DFT results

| formula | symmetry | system | functional | result |
|---|---|---|---|---|
| C2H5N11O2 | P-1 | - | LDA | calculated band-gap energy 1.90 eV |
| orthorhombic FeCe2Ge4 | Amm2, no. 38 | +2% strain applied along the [100] axis | MACE-MPA-0 (machine-learned potential) | ΔE vs. the undeformed cell 2.838 meV/atom; applied uniaxial stress (σ > 0 for tension) 2.269 GPa |